We ran ωB97X-D3(BJ) on the gas-phase conversion of PtClI(CO)₂ to PtI₂(CO)₂ via protonolysis by HI with release of HCl and found that its r(Pt–I) for the bond formed in the first product is 2.59 Å, its Pt–I Mayer bond order in the first product (new bond) is 0.78, its Pt Hirshfeld charge (first product) is 0.19 e, its length of the newly formed H–Cl bond in the second product is 1.28 Å and its Mayer bond order of the second product's new hydrogen–chlorine bond is 0.99.

We ran r2SCAN ΔSCF on r2SCAN+rVV10 geometries on an Al atom (bonded to 3 C, and to N of the surface) of intact adsorbed AlMe3 on AlN(101̄0) with 1 ML of NH₂ on Al and 1 ML of H on N (1 ML = one per top-layer atom of that element) (surface coverage 1.08 nm⁻²) (remark: not checked against measurements) and found that its ΔBE(Al 2p3/2) vs. Al bonded to 3 C in AlMe3(g) is -3.09 eV, its initial-state effect on the Al 2p3/2 CLBE shift, referenced to Al bonded to 3 C in AlMe3 vapor is -1.73 eV and its ΔE_FS, final-state Al 2p3/2 shift relative to Al with 3 C neighbours in free trimethylaluminium is -1.36 eV.

When Ge on La's site next to N on O's site in hexagonal La2O3 [P-3m1] (charge +3, spin 1/2, on the O site with 4 La at a mean 2.39 Å, about C1 symmetry, nucleus: La with 7 O at 2.32 to 2.85 Å and 1 N at 2.86 Å, 2.86 Å from the atom with the most spin) is calculated with hybrid DFT (HSE06) (remark: the isotropic part lacks core polarization), the isotropic part of the ¹³⁹La hyperfine tensor is -15.7 MHz and the ¹³⁹La dipolar hyperfine term A_dip (A∥ = A_iso + 2A_dip) is 3.28 MHz.

When the reaction Si-O + HBr → Si-Br + H-O of one molecule with one Si-O bond in amorphous La₂Si₂O₇ network (attack at the Si of one SiO4 unit, 1.66 Å bond taken as typical, leaving O shared by 2 Si with a bridging angle of 118°) is calculated with r2SCAN on r2SCAN+rVV10 geometries (remark: the same calculation in r2SCAN+rVV10 missed its lab check on reaction energies; a learned potential made the glass; other bonds change too; the search is unsure in glasses with a metal), the Δ_rE relative to the infinitely separated molecule and glass, negative if exoergic is 1.38 eV.

When an O atom (bonded to 3 Ga and 1 Zn; to 2 Ga and 1 Zn without the defect; 2.89 Å from the defect) at interstitial H (charge -1; as a hydroxyl; nearest metals Zn at 2.2 Å, Ga at 2.6 Å, Ga at 2.7 Å, Ga at 2.8 Å and Ga at 2.9 Å) in a-GaZnO (Ga:Zn = 5:1) is calculated with LAK on r2SCAN geometries (remark: such values missed their lab check; a learned potential made the glass; metals trap two of the electrons; includes a lasting rearrangement of the glass), the C_Q(¹⁷O) is -2.78 MHz.

We ran PBEsol ΔSCF on r2SCAN+rVV10 geometries on a C atom (bonded to H and 2 C; C-C 1.38 to 1.39 Å; one of 2 alike) of intact adsorbed pyridine on pristine GaN (101̄0) facet (surface coverage 1.01 nm⁻²) (remark: its lab check passed, but had no case like this; less sure, as electrons probably drifted into a level that the hole pulls down) and found that its C 1s BE (vs. E_vac of the adsorbate-free surface, one-point calibration to experiment) is 291.06 eV.

We ran DFT (r2SCAN) on ZrN [#225] ([111] tensile deformation with full transverse and shear relaxation) (remark: past the first instability in r2SCAN) and found that its relative change in volume ΔV/V_0 under 20% tensile strain is 11.3 %, its relative change in volume ΔV/V_0 under 22.5% tensile strain is 13.2 %, its relative change in volume ΔV/V_0 under 25% tensile strain is 15.2 %, its relative change in volume ΔV/V_0 under 27.5% tensile strain is 17.3 %, its relative change in volume ΔV/V_0 under 30% tensile strain is 19.5 % and its relative change in volume ΔV/V_0 under 32.5% tensile strain is 21.6 %.

We ran HSE06 on r2SCAN geometries on a Ga atom (bonded to 4 O; 3.85 Å from the defect) at an O vacancy (charge +2; the missing O was bonded to 1 Ga and 2 Zn; nearest metals Zn at 2.3 Å, Zn at 2.4 Å, Ga at 2.5 Å, Zn at 2.9 Å and Ga at 3.0 Å) in In-Ga-Zn oxide (amorphous, 1:3:6 metal atomic ratio) (remark: such values missed their lab check; a learned potential made the glass) and found that its ⁷¹Ga quadrupolar coupling constant C_Q is 29.6 MHz.

We ran DD-PBE0 on HSE06 geometries on a vacancy–Mg defect pair (V_N–Mg_B) in hexagonal BN (at the measured lattice, charge -1, spin 1/2, about Cs symmetry, nucleus: N with 3 B at 1.44 to 1.45 Å, 3.48 Å from the atom with the most spin, mean of 2 alike) and found that its isotropic part of the nitrogen-14 hyperfine tensor is 2.74 MHz, its dipolar hyperfine coupling T of ¹⁴N (A∥ = A_iso + 2T) is 0.59 MHz, its ¹⁴N quadrupole coupling constant e²qQ/h is -0.16 MHz and its net spin within the atom's Voronoi cell is 0.015 electrons.

When the saddle point for the gas-phase Nb(NH₂)Cl₄ + NH₃ → Nb(NH₂)₂Cl₃ + HCl protonolysis reaction (on the S = 0 spin surface) is calculated with ωB97X-D3(BJ), the bond-forming H···Cl distance is 1.35 Å and the Mayer bond order of the incipient H···Cl bond is 0.81.

When the reaction O-H* + Sn(OtBu)4 → O-Sn(OtBu)3* + tBuOH (first ligand exchange) on hydroxylated rutile-SnO₂(110) carrying 4.7 terminal OH nm⁻² and 4.7 bridging OH nm⁻² (lateral cell area of 1.29 nm²) is calculated with r2SCAN+rVV10 (remark: this method missed its lab check on barriers; no saddle was found; sensitive to the slab's thickness), the activation barrier relative to the start of the reaction pathway is 0.00 eV.

When Ga on Si's site next to interstitial F in 4H-SiC [P63mc] (4H polytype, charge -1, spin 1/2, on the hexagonal site of Si, about C1 symmetry, nucleus: C with 3 Si at 1.83 to 1.89 Å, with the most spin) is calculated with r2SCAN on HSE06 geometries (remark: this charge is never the stable one), the net spin within the atom's Voronoi cell is 0.609 electrons.

When ZB Al₀.₆₇Sc₀.₃₃N:Ti,C (8.33% of cations replaced by Ti, 8.33% of anions by C) (zero pressure, one Al₂₈Sc₁₆Ti₄C₄N₄₄ SQS) is calculated with r2SCAN+rVV10 (remark: not checked against measurements), the lattice parameter a is 4.564 Å.

We ran optB88-vdW//rev-vdW-DF2 on NO coadsorbed with EtCp on Rh(111) (EtCp preadsorbed at 1.9 nm⁻²) (lateral cell area: 1.57 nm²) (remark: the same calculation in rev-vdW-DF2 missed its lab check on clean surfaces) and found that its adsorption energy E_ads (negative = bound) is -2.76 eV.

When interstitial H near the interface of SiO2 on relaxed Si0.75Ge0.25(001) (distance to interface 2 = 5.8 Å, in a-SiO₂, CN(O) = 1 at q = +1, CN(Si) = 1 at q = -1) is calculated with DFT (r2SCAN) (remark: one site in one model; one charge is only metastable; its depth differs with its charge; the same calculation in HSE06 missed its lab check), the thermodynamic charge-state transition energy (+1/0) from the valence band top of Si₀.₇₅Ge₀.₂₅ is 0.80 eV and the thermodynamic charge-state transition energy (0/-1) from the valence band top of Si₀.₇₅Ge₀.₂₅ is -0.42 eV.

We ran PBE0-D3(BJ)//ωB97X-D3(BJ) on a reaction intermediate of IrCl₃ + AlI₃ → IrCl₂I + AlClI₂ (ligand exchange, gas phase) (S = 1, with both the original and the newly formed bonds) (remark: not checked against measurements; strong spin-orbit coupling is left out) and found that its relative enthalpy ΔH at 298 K (isolated reactants taken as zero) is -191.5 kJ mol⁻¹.